{"compound": "quartz (silicon(IV) oxide)", "space_group": "P3_221, trigonal", "system": "boron–nitrogen complex (B_{Si}–N_{O}), charge -1, spin 1/2, about C1 symmetry, nucleus: O with 1 B at 1.47 Å and 1 Si at 1.58 Å, 2.42 Å from the atom with the most spin", "method": "r2SCAN on HSE06 geometries", "remark": "in a test radical the isotropic part was over 25% off the all-electron value", "Fermi contact hyperfine coupling a_iso of ¹⁷O [MHz]": -24.4, "anisotropic ¹⁷O hyperfine coupling constant b (A∥ = a + 2b) [MHz]": -7.11}
{"compound": "monoclinic HfO2", "space_group": "P21/c", "system": "interstitial O, charge +1, spin 1/2, about C1 symmetry, nucleus: O with 3 Hf at 2.05 to 2.13 Å and 1 O at 2.30 Å, 2.3 Å from the atom with the most spin", "method": "HSE06 hybrid DFT", "Fermi contact hyperfine coupling a_iso of ¹⁷O [MHz]": -23.0, "anisotropic ¹⁷O hyperfine coupling constant b (A∥ = a + 2b) [MHz]": -17.0, "electric quadrupole interaction constant eQV_zz/h of O-17 [MHz]": 1.12, "asymmetry of the EFG tensor": 0.29, "spin density integrated over the atom's Voronoi cell [electrons]": 0.097, "N_s↑ − N_s↓ in the atom's PAW sphere [electrons]": 0.003}